Simulation summary

When orthorhombic CaI2 (Pnma) is calculated with CHGNet 0.3.0+D3(BJ) (machine-learned potential), the B0 is 18 GPa.
When tetragonal CeTi2B2 (I4/mmm) is calculated with MACE-MPA-0 (machine-learned potential), the B0 is 143 GPa.
We ran PET-OMAD-S (machine-learned potential) on trigonal Rh2Al2Sn (P-3m1) and found that its B0 is 146 GPa.
When tetragonal In5Sn3 (P4/mmm) is calculated with PET-OMAD-S (machine-learned potential) (remark: doubtful: it relaxed to a cell whose proportions differ from the given one's by over 8%), the B0 is 44 GPa.
When rhombohedral GeP (R-3m) (at the lattice parameters of SiP) is calculated with r2SCAN+D3(BJ), the B0 is 57 GPa.
We ran PBEsol on tetragonal ordered TiAuAl0.5In0.5 (P-4m2) and found that its B0 is 125 GPa.
We ran MACE-MPA-0 (machine-learned potential) on monoclinic AgSn2Sb3 (Cm) and found that its B0 is 36 GPa.
We ran SevenNet-0 (machine-learned potential) on monoclinic CaGaF5 (C2/m) and found that its B0 is 75 GPa.
We ran SevenNet-0 (machine-learned potential) on monoclinic Lu2Si2Se7 (C2/m) and found that its B0 is 44 GPa.
When Cs3KAg2As2 (Pm) is calculated with PET-MAD-S 1.6+D3(BJ) (machine-learned potential), the B0 is 21 GPa.
We ran r²SCAN on Zr2PtPd3Si4 (P-4m2) and found that its B0 is 170 GPa.
When tetragonal Hf4ZrRh (P4/mmm) is calculated with PET-OMAD-S (machine-learned potential), the B0 is 103 GPa.